DFT results

According to DFT-r2SCAN, Ir2Mn [Cmcm, No. 63] has a crystallographic density D_x of 17.58 g/cm³, an energy above the lowest-energy combination of other phases of 109 meV per atom, a crystal binding energy relative to isolated atoms of 6.04 eV atom⁻¹ and a density of states at the Fermi energy of 0.94 per eV per atom. According to DFT-HSE06, AuBi2PrO4 [P4/mmm, No. 123] (remark: 4f levels left out) has a calculated band gap E_g of 1.17 eV. According to DFT-r2SCAN, WSn8Al15O32 [P1, No. 1] has a bulk modulus of 55 GPa. At the DFT-r2SCAN level, the (110) surface of K2SiN2 [Ibam, No. 72] shows a γ_surf of 0.31 J/m². At the DFT-r2SCAN level, the (012) surface of ReNb2Hf [Immm, No. 71] shows a γ_surf of 2.80 J/m². According to DFT-r2SCAN, ScGaO3 [R-3] has a modulus of rigidity (G) of 87 GPa and an E-modulus of 230 GPa. According to DFT-r2SCAN, TiScGe [I4/mmm, No. 139] has a bulk modulus of 101 GPa. At the r2SCAN+rVV10 level, the (10-1) surface of Sb3Te2Se2 [C2/m, No. 12] shows a γ_surf of 0.30 J/m². According to DFT-r2SCAN, the (210) surface of In32BP31 [P-43m, No. 215] has a γ_surf of 0.89 J/m². At the DFT-r2SCAN level, neutral v_O in Nb5Sr4O15 [C2/c, No. 15] shows a M_tot(with vacancy) − M_tot(pristine) of 0.00 μB. According to HSE06 with spin-orbit coupling where it matters, at 300 K, Sn2MgO5 [Cmcm, No. 63] (carriers: holes) has a density of states effective mass of holes calculated with the HSE06 hybrid functional of 4.36 m₀. According to DFT-r2SCAN, Al15NbC8 [P3m1, No. 156] has an E_f of 0.00 eV atom⁻¹.